First-principles data

With r2SCAN meta-GGA, we obtain for an O atom (bonded to 1 Ga and 3 Zn; 3.61 Å from the defect) at interstitial H (charge -1; as H on metal; nearest metals Ga at 1.6 Å, Zn at 3.1 Å, Zn at 3.2 Å, Ga at 3.2 Å and Zn at 3.3 Å) in InGaZnO₄ in a low-density amorphous state at 5.24 g/cm³ (remark: not checked against measurements; a learned potential made the glass; usually not the lowest form at this charge; without the cell's charged background, about 0.2 eV higher per unit of positive charge; with the core hole its sign may differ) an initial-state O 1s binding-energy shift (relative to its element's mean in the defect-free film) of 0.20 eV and an initial-state O 1s binding-energy shift (relative to the same atom without the defect) of -0.08 eV.